BaMn2Sn2 (I4/mmm)
functional: PBEsol
unit-cell edge length a: 4.605 Å
unit-cell edge length c: 11.50 Å
theoretical density: 6.601 g/cm³
mean nearest-neighbour distance: 2.862 Å

BaSnTi2O6 (Cm)
functional: MACE-MPA-0 (machine-learned potential)
mean atomic volume: 13 Å3/atom

cesium silver bismuth chloride double perovskite, under biaxial strain of -0.75% in the (001) plane
functional: HSE06
effective mass of electrons: 0.37 m₀

orthorhombic Al8P5Sb3 (Amm2, #38)
functional: DD-r2SCANH
theoretical energy band gap: 1.5 eV

hexagonal La-Pd compound LaPd (P63/mmc, #194)
functional: MACE-MPA-0 (machine-learned potential)
ΔE_f: -0.8 eV per atom
experiment: LaPd (Cmcm): formation enthalpy = -150 kJ/mol (298 K, high temperature calorimetry)

Sc8ZrN6 (R-3), at 4.5 GPa
functional: HSE06
D(E) averaged from about 0.4 eV below to about 0.4 eV above E_F: 0.260 states/eV per atom

RuSn4 (P3121)
functional: PET-OMat-S (machine-learned potential)
bulk elastic modulus: 73 GPa

Nb2MoWPt2Al10 (Fmm2), at 10 GPa
functional: PET-OMat-S (machine-learned potential)
mean atomic volume: 15 Å3/atom